1. HfZrO4 (Pc), Al on Hf's site next to Sr on Hf's site, polar orthorhombic phase, Hf and Zr in alternate (001) planes, charge -3, atom: O with 1 Al at 1.82 Å, 1 Zr at 2.00 Å and 1 Sr at 2.36 Å, 1.8 Å from the defect: r²SCAN ΔSCF (remark: such values missed their lab check) O 1s XPS chemical shift vs. the equivalent site in the defect-free crystal -0.85 eV, O 1s BE shift referenced to the mean over O sites in the pristine host -1.07 eV, initial-state component of the oxygen 1s XPS chemical shift, referenced to the same crystallographic site in the defect-free host -1.00 eV, core-hole screening component of the oxygen 1s XPS chemical shift vs. the same crystallographic site in the defect-free crystal 0.15 eV